First-principles data

| crystal | space group | theory | bulk modulus [GPa] | measured |
|---|---|---|---|---|
| Sc2GaSi | P2_1/m | DFT (r2SCAN) | 95 | - |
| ordered Ge0.25Si0.75C | Pmn2_1 | DFT (r2SCAN) | 218 | - |
| Ra2BaCoO4(O2) | P-1 | r2SCAN+U | 54 | - |
| Dy6UO12 | P2_1/c | DFT (r2SCAN) | 150 | - |
| InS | P6_3/mmc | DFT (r2SCAN) | 22 | - |
| Sr4Ga8Ge15 | R3 | r2SCAN+rVV10 | 60 | Sr4Ga8Ge15 (clathrate, Pm-3n): bulk modulus = 64 GPa (298 K, RM) |
| Tb2Ir2Ge | C2/c | DFT (r2SCAN) | 128 | - |
| Li2PtO3 | Fddd | DFT (r2SCAN) | 116 | - |